Task: estimate the r2SCAN+rVV10 result for a shorted capacitor of wurtzite AlN (0001) between Al(111) electrodes (8 cation planes thick, fcc Al strained to fit the film, abrupt single-domain model, polarized from bottom to top, with one N vacancy in the layer of cation plane 2 from the bottom, one per 58 Å², neutral cell, planes counted from the interface that the polarization points away from) (remark: not checked against measurements; an electrode reconstructed).
Answer: layer-resolved defect-induced band shift vs. EF (cation layer 7) -0.15 eV and layer-resolved defect-induced band shift vs. EF (cation layer 8) -0.04 eV

Q: What does r2SCAN+rVV10 give for a shorted capacitor of wurtzite AlN (0001) between RhAl(110) electrodes (8 cation planes thick, CsCl-type RhAl strained to fit the film, abrupt single-domain model, polarized from bottom to top, with one N moved from the film's outermost layer into the electrode at the bottom interface, one per 83 Å², neutral cell, planes counted from the interface that the polarization points away from) (remark: not checked against measurements; the electrode is strained by up to 6.4%; an electrode reconstructed)?
A: The layer-resolved defect-induced band shift vs. EF (cation layer 7) is 0.02 eV and the layer-resolved defect-induced band shift vs. EF (cation layer 8) is 0.02 eV.

Task: estimate the r2SCAN+rVV10 result for a polar orthorhombic ZrO2(001) thin film (space group Pca2_1) with cobalt-terminated CoSi2(001) top and bottom electrodes shorted together (8 cation planes thick, fluorite-type CoSi2 strained to fit the film, abrupt single-domain model, polarization counted from cubic fluorite, polarized from bottom to top, with one O moved from the film's outermost layer into the electrode at the bottom interface, one per 53 Å², neutral cell, planes counted from the interface that the polarization points away from) (remark: not checked against measurements).
Answer: layer-resolved defect-induced band shift vs. EF (cation layer 7) -0.04 eV and layer-resolved defect-induced band shift vs. EF (cation layer 8) 0.00 eV